A neutral O vacancy in Sr2Al6O11 (Pnnm) (site 8h at 0.0 0.65 0.32, O-rich) was studied in r²SCAN, where its ΔEf equals 6.42 eV.

Within r²SCAN, the (010) surface of SrOsO3 (Pnma) (ending in half a plane of Os over O) is found to have an outward displacement of the outermost Os atoms relative to the slab centre of -0.18 Å.

Within r²SCAN, the (101) face of La2Ti3VO10 (I-4m2) (TiO-terminated, with O and O beneath and, on the other side, O-terminated, with TiO, O, TiO and VO beneath) is found to have an average surface energy of 1.20 J/m² and an average isotropic surface stress (positive = tensile) of 2.0 N/m.

A random mixed crystal of Pb0.5Ti0.5O2 (P4_2/mnm) was studied in r²SCAN, where its mean first-shell distance R for Pb–O pairs equals 2.16 Å and its mean first-shell distance R for Ti–O pairs equals 2.00 Å.

A random mixed crystal of B0.933Ru0.067As (F-43m) was studied in r²SCAN, where its mean first-shell distance R for B–As pairs equals 2.08 Å and its mean first-shell distance R for Ru–As pairs equals 2.30 Å.

Within r2SCAN with HSE06 band edges, an oxygen-site vacancy in SrSnV2O8 (C2/c) (8f site at (0.23, 0.23, 0.21)) is found to have an unpaired-spin count for q = +2 of 0.00, an unpaired-spin count for q = +1 of 1, an unpaired-spin count for q = 0 of 0.00 and an unpaired-spin count for q = -1 of 1.

The (100) face of SrCu2SiS4 (I-42m) (terminated by 2 S, with SrCu2Si beneath) was studied in r²SCAN, where its calculated surface bandgap Eg equals 1.72 eV.

The (111) face of LaCr2Al20 (Fd-3m) (terminated by 3 Al, with CrAl3 beneath and, on the other side, La-terminated, with 3 Al beneath) was studied in r²SCAN, where its average surface energy equals 1.02 J/m² and its average isotropic surface stress (positive = tensile) equals 2.4 N/m.

Within r2SCAN+rVV10, a random alloy of Pb0.857Cd0.143Te (Fm-3m) is found to have an E_mix of 6.0 meV/atom, an interaction parameter of mixing Ω_mix of 0.098 eV per shared site, a mass per unit volume of 8.03 g/cm^3 and a relative excess volume V^E/V_Vegard of 0.0 %.

Within r²SCAN, the (10-14) face of Ba2Re6S11 (R-3c) (S-terminated, with S, Re and S beneath) is found to have an outward displacement of the outermost S atoms relative to the slab centre of -0.02 Å.

Within PBE0, the aluminum-zinc pair (Al_Sn–Zn_Sn) in rutile SnO2 (P4_2/mnm) (remark: the host may rearrange around Al_Sn–Zn_Sn(-1)) is found to have a complex binding energy (> 0 is attractive) for (Al_Sn-Zn_Sn)^{-} formed from Al_Sn^{-} + Zn_Sn^{0} of 0.94 eV.

Si on Al's site next to a vacancy of O in α-Al2O3 (R-3c) was studied in PBE0 (remark: Si_Al–v_O can rearrange into a lower defect), where its (3+/2+) defect level above the top of the valence band equals 3.46 eV, its (2+/+) defect level above the top of the valence band equals 3.77 eV, its (+/-) defect level above the top of the valence band equals 6.67 eV and its (-/2-) defect level above the top of the valence band equals 7.28 eV.

The (001) face of Pr4N2Te3 (Pnma) (Te-terminated, with Pr beneath, from the bulk band edges) was studied in HSE (remark: 4f levels left out), where its electron affinity χ equals 3.07 eV.

N on S's site next to Se on S's site in 2H-MoS2 (P63/mmc) was studied in r²SCAN, where its complex binding energy (> 0 is attractive) for (N_S-Se_S)^{0} formed from N_S^{0} + Se_S^{0} equals 0.03 eV.

Within HSE, the (101) face of La7GdO12 (I2_12_12_1) (La-terminated, with LaGdO6 beneath, from the bulk band edges) is found to have an electron affinity χ of 0.14 eV.

Within HSE, Sb on U's site in UO3 (Pm-3m) (remark: The perfect crystal gains by a distortion that a defect or a carrier set off in another calculation, so it is probably unstable at 0 K, and these numbers are for the undistorted form) is found to have a (0/-) defect level above the top of the valence band of 1.85 eV and a (0/-) defect level below the bottom of the conduction band of 1.39 eV.

Nitrogen-site carbon in Ba3NF3 (P2_1/m) was studied in HSE, where its (+/0) defect level above the top of the valence band equals 0.96 eV, its (+/0) defect level below the bottom of the conduction band equals 1.32 eV, its (0/-) defect level above the top of the valence band equals 1.69 eV and its (0/-) defect level below the bottom of the conduction band equals 0.58 eV.

The (010) face of Y4CrOS6 (Pmn2_1) (terminated by 2 S, with Y and YO beneath) was studied in r²SCAN, where its magnetization integrated within the sphere around each topmost Cr atom equals 3.20 Bohr magnetons.

Within HSE, sulfur-site fluorine in YGaS3 (Ama2) (Wyckoff site 4b, x = 0.25, y = 0.39, z = 0.71) is found to have a (+/0) defect level above the top of the valence band of 1.97 eV, a (+/0) defect level below the bottom of the conduction band of 0.87 eV, a (0/-) defect level above the top of the valence band of 2.09 eV and a (0/-) defect level below the bottom of the conduction band of 0.76 eV.

Interstitial oxygen in V2O5 (Pnma) was studied in r2SCAN+rVV10 with HSE06 band edges, where its unpaired-spin count for q = +4 equals 0.00, its unpaired-spin count for q = +2 equals 2, its unpaired-spin count for q = 0 equals 0.00 and its unpaired-spin count for q = -2 equals 0.00.

A boron-on-nitrogen antisite in Ca3BN3 (P4/mmm) (Wyckoff position 2g (0, 0, 0.33), chemical potential limit giving the lowest defect formation energy) was studied in r2SCAN with HSE06 band edges (remark: further charges may be stable), where its formation energy ΔEf with the Fermi level at the center of the bandgap equals 2.36 eV.

Within HSE, the sulfur-yttrium pair (S_O–Y_Hf) in monoclinic HfO2 (remark: S_O–Y_Hf(+7) may not be converged; a level of S_O–Y_Hf may be missing; shallow levels aren't counted) is found to have a highest charge state in which the defect is stable of 7 e.

Within r²SCAN, the (010) face of Y2(CN2)3 (C2/m) (Y2(CN2)3-terminated, with Y2(CN2)3 beneath) is found to have an outward displacement of the outermost Y atoms relative to the slab centre of -0.18 Å.

The (100) face of Ba3AsN (C2/m) (BaAs-terminated, with 2 Ba beneath) was studied in r2SCAN+rVV10, where its surface energy equals 0.53 J/m².